First-principles data

crystal  space group  theory  remark  TO phonon frequency at Γ [cm-1]  lab value
rock-salt EuS  -  GGA-PBEsol  -  221  zone-centre TO phonon = 178.4 cm⁻¹ (cubic, IR measurement)
delafossite LaCuO2  R-3m  PBE+D3  the highest polar mode's  603  -